* N on O's site in amorphous InGaZnO4 (cooled at 270 K/ps), Fermi level at the conduction band minimum, against ½N2 and ½O2: HISS (remark: a learned potential made the glass; not checked against measurements, and a related check on crystals missed; a single hole may be bound too weakly) standard deviation of the formation energy over sites, charge state 0 0.26 eV